With PBEsol, we obtain for H replacing O (HO) (3-fold site) in monoclinic O2Zr (1 out of 16) a substitution energy E_sub of 5.5 eV.

Calculations on Sn replacing Al (SnAl) (site 1 of 3) in ordered Ga0.5Al1.5O3 (space group R3) (1 out of 12) with PBEsol yield a substitution energy E_sub of 6.6 eV.

With PBE, we obtain for C replacing N (CN) (site 1 of 5) in AlN5Sc3Y (space group R3m) (1 out of 15) a substitution energy E_sub of 3.9 eV.

With PBE, we obtain for Te replacing I (TeI) in ordered Rb0.75Cs0.25Cl0.75I0.25 (space group Pm-3m) (1 out of 4) a substitution energy E_sub of 2.7 eV.